r²SCAN+rVV10 run on Si₀.₅Ge₀.₅(100) with Si–OH and Ge–H on every dimer, alternating sides along the dimer row, I atom (bonded to Si of the surface) of reacted SiH2I2 (split into H2ISi (on Ge) and I (on Si)), coverage 0.82 per nm² (remark: one random arrangement of the alloy; other products may be lower) finished: adsorbate–surface I–Si bond length = 2.49 Å, z − z(top heavy atom of the adsorbate-free surface) = 0.5 Å
r²SCAN+rVV10 run on hydroxylated (1̄11) surface of monoclinic HfO₂ with 2.3 terminal and 2.3 bridging OH groups per nm², I atom (in I3Si; bonded to Si; one of 2 alike) of reacted SiI4 (split into I3Si (on Hf and O) and I (on Hf)), coverage 0.76 per nm² (remark: other products may be lower) finished: bonded I–Si distance = 2.42 Å, z − z(top heavy atom of the adsorbate-free surface) = 1.7 Å